First-principles data

We ran GFN1-xTB (tight binding) on B3N2As [P3m1] and found that its lowest optical phonon at the zone centre (negative if imaginary) is 183.1 cm⁻¹.

We ran DFT (PBEsol) on eta-AuSn4 [Ccce, no. 68] (-0.8% uniaxial strain along [001]) and found that its density of states within about 0.2 eV of the Fermi level is 0.440 states/eV per atom, its energy relative to the unstrained cell is 0.368 meV/atom and its uniaxial stress, positive in tension is -0.506 GPa.